First-principles data

Hg8Zn3RuTe12 (P1, #1) / r2SCAN+rVV10 / net magnetic moment μ: 0.00 μB/atom
MgHf2N (Cmcm, #63) / DFT-r2SCAN / elongation of the Wulff shape: 1.19 / flatness of the crystal's equilibrium form: 1.411 / area fraction of the dominant facet family in the Wulff shape: 30 % / weighted surface energy γ̄ (Wulff shape): 1.41 J/m² / formation energy ΔE_f for a 5 nm crystallite: -0.708 eV/atom / sphericity Ψ of the equilibrium particle shape: 0.88
Li4Ni3Mn3O12 (P-1, #2) / r2SCAN+U / mean atomic volume: 9.4 Å^3/atom
Sc5Ir4Ge10 (P4/mbm, #127) / DFT-r2SCAN / modulus of elasticity in shear: 51 GPa / Young's modulus (Y): 135 GPa
CaSnTeO6 (P312), (10-12) surface / r2SCAN+rVV10 (remark: may be polar) / E_surf: 1.36 J/m²
La2MgSb4 (P-4m2, #115) / r2SCAN+rVV10 / enthalpy of formation: -0.99 eV/atom
DyMn6Ge6 (P6/mmm, #191), (10-10) surface / RPBE / hydrogen adsorption energy calculated with the RPBE functional: -0.36 eV / nitrogen adsorption energy calculated with the RPBE functional: -1.14 eV / DFT-RPBE ΔΔE_ads(H − N): 0.79 eV
SrCa3Ti8F40 (Cm, #8) / PBE0 / theoretical bandgap energy: 7.30 eV